| crystal | case | functional | remark | normal kinetic energy of the F atom at 5.35 fs [eV] | normal kinetic energy of the F atom at 11.3 fs [eV] | normal kinetic energy of the F atom at 16.98 fs [eV] | normal kinetic energy of the F atom at 24.87 fs [eV] | normal kinetic energy of the F atom at 34.03 fs [eV] | normal kinetic energy of the F atom at 42.61 fs [eV] |
|---|---|---|---|---|---|---|---|---|---|
| surface obtained by adding 29.0 F atoms per nm² to bare Al(111) | recoil ejection of F from the surface, kick along the outward normal to the F atom, which has 2 F-Al bonds to the surface and is outermost, 0.83 nm² cell at 0 K, one trajectory after a recoil of 10.41 eV | r2SCAN molecular dynamics | the fragment may still share charge with the slab where its flight was stopped | 9.08 | 6.84 | 5.23 | 3.82 | 2.87 | 2.36 |